At the HSE06 hybrid DFT level, orthorhombic ZrPb2O6 in Cmmm, #65 shows a calculated electronic band gap of 1.16 eV.